First-principles data

r²SCAN+rVV10 gives V2Au3P3 [C2/m] a density of 10.80 g/cm³, an energy above competing phases of 81 meV/atom, a cohesive energy of 4.41 eV/atom and a states at Fermi level of 0.26 per eV per atom.
r2SCAN gives AlAg$_{3}$Ge$_{2}$ [No. 65] a density of 7.24 g/cm³, an energy above competing phases of 42 meV/atom, a cohesive energy of 3.33 eV/atom and a states at Fermi level of 0.21 per eV per atom.
r²SCAN+rVV10 predicts that Mo$_{3}$NiTe$_{3}$ [No. 11] has a density of 7.15 g/cm³, an energy above competing phases of 217 meV/atom, a cohesive energy of 4.36 eV/atom and a states at Fermi level of 0.10 per eV per atom.
r2SCAN predicts that Al$_{24}$MnTi$_{7}$ [No. 221] has a density of 3.49 g/cm³, an energy above competing phases of 39 meV/atom, a cohesive energy of 4.20 eV/atom and a states at Fermi level of 0.45 per eV per atom.
r2SCAN predicts that TaGa$_{2}$O$_{3}$ [No. 3] has a density of 7.39 g/cm³ and an energy above competing phases of 64 meV/atom.
r2SCAN predicts that antiperovskite PtFe$_{3}$N has a density of 10.99 g/cm³, an energy above competing phases of -8 meV/atom, a cohesive energy of 5.11 eV/atom and a states at Fermi level of 0.66 per eV per atom.
r²SCAN+rVV10 predicts that VCrLiSe$_{4}$ [No. 74] has a density of 4.94 g/cm³, an energy above competing phases of 64 meV/atom, a cohesive energy of 3.96 eV/atom and a states at Fermi level of 0.39 per eV per atom.
r²SCAN+rVV10 predicts that AgNi$_{3}$As$_{3}$ [No. 12] has a density of 8.29 g/cm³, an energy above competing phases of 40 meV/atom, a cohesive energy of 4.10 eV/atom and a states at Fermi level of 0.42 per eV per atom.
r2SCAN gives GeNbO [No. 139] a density of 7.52 g/cm³, an energy above competing phases of 404 meV/atom, a cohesive energy of 5.54 eV/atom and a states at Fermi level of 0.21 per eV per atom.
r2SCAN predicts that HgMgO$_{2}$ [No. 166] has a density of 8.00 g/cm³ and a cohesive energy of 3.65 eV/atom.
r²SCAN+rVV10 predicts that VBSeS3 [C2/m] has a density of 3.45 g/cm³, an energy above competing phases of 60 meV/atom, a cohesive energy of 4.52 eV/atom and a states at Fermi level of 0.23 per eV per atom.
r2SCAN predicts that CrTiC$_{2}$ [No. 194] has a density of 5.65 g/cm³, an energy above competing phases of 60 meV/atom, a cohesive energy of 6.28 eV/atom and a states at Fermi level of 0.08 per eV per atom.
r²SCAN+rVV10 gives C15 Co$_{2}$Nb a density of 9.07 g/cm³, an energy above competing phases of 10 meV/atom, a cohesive energy of 5.66 eV/atom and a states at Fermi level of 0.67 per eV per atom.
r²SCAN+rVV10 predicts that WOSe [No. 149] has a density of 9.61 g/cm³.
r2SCAN gives Sc$_{2}$Mg$_{2}$O$_{5}$ [No. 55] a density of 3.78 g/cm³, an energy above competing phases of 103 meV/atom and a cohesive energy of 6.22 eV/atom.
r2SCAN gives Al$_{2}$GaCo [No. 8] a density of 5.29 g/cm³, an energy above competing phases of 20 meV/atom, a cohesive energy of 3.99 eV/atom and a states at Fermi level of 0.27 per eV per atom.
r2SCAN gives Mn4OsPd3 [I4mm] a density of 10.53 g/cm³, an energy above competing phases of 222 meV/atom, a cohesive energy of 4.38 eV/atom and a states at Fermi level of 0.56 per eV per atom.
r2SCAN predicts that Mo$_{3}$B [No. 63] has a density of 9.53 g/cm³, an energy above competing phases of 19 meV/atom, a cohesive energy of 6.01 eV/atom and a states at Fermi level of 0.47 per eV per atom.
r²SCAN+rVV10 gives IrRuO$_{5}$ [No. 63] a density of 7.47 g/cm³, an energy above competing phases of 134 meV/atom, a cohesive energy of 4.92 eV/atom and a states at Fermi level of 0.13 per eV per atom.
r2SCAN predicts that WY$_{2}$BaTe$_{6}$ [No. 11] has a density of 5.71 g/cm³, an energy above competing phases of 76 meV/atom, a cohesive energy of 4.44 eV/atom and a states at Fermi level of 0.11 per eV per atom.
r2SCAN predicts that Mo$_{2}$AlN$_{5}$ [No. 2] has a density of 4.25 g/cm³, an energy above competing phases of 86 meV/atom and a cohesive energy of 5.50 eV/atom.
r2SCAN predicts that Mn3FeGe3 [Cmc21] has a density of 6.92 g/cm³, an energy above competing phases of 59 meV/atom, a cohesive energy of 3.81 eV/atom and a states at Fermi level of 0.35 per eV per atom.
r2SCAN gives Ni$_{4}$Sr$_{12}$O$_{19}$ [No. 47] a density of 5.34 g/cm³, an energy above competing phases of 32 meV/atom, a cohesive energy of 5.10 eV/atom and a states at Fermi level of 0.08 per eV per atom.
r2SCAN predicts that TaTiAlN$_{4}$ [No. 119] has a density of 7.07 g/cm³, a cohesive energy of 6.24 eV/atom and a states at Fermi level of 0.136 per eV per atom.